Computed values

With PBEsol, we obtain for BaSrNiAsO₆ (F4̄3m, No. 216) (uniaxially strained by +3% along [001], zero transverse strain) a mean NN distance of 2.076 Å, a smallest first-neighbour distance of nickel of 1.966 Å and a longest Ni–X distance (X = first-shell neighbor) of 2.076 Å.